{"formula": "CdZnSnPbAs4", "sg": "I-4", "xc": "GGA-PBEsol", "cell volume per atom [Å3/atom]": 27.2}
{"formula": "Mg3Zn2CdS3Se3", "sg": "Cm, #8", "xc": "vdW-DF3-opt1", "remark": "doubtful: it includes the strain energy of another functional's geometry", "mixing energy relative to MgZnSSe and MgCdSSe in the Cm structure [meV per atom]": 6.290}
{"formula": "Y3MoC3", "sg": "Cmcm", "case": "neutral Mo-on-Y antisite (site 1 of 2), 28-atom cell, from the pure elements", "xc": "r²SCAN", "defect formation energy [eV]": 1.51}
{"formula": "Ni5Al", "sg": "Pmmn, #59", "xc": "LDA", "remark": "doubtful: it includes the strain energy of another functional's geometry", "formation energy [eV/atom]": -0.30}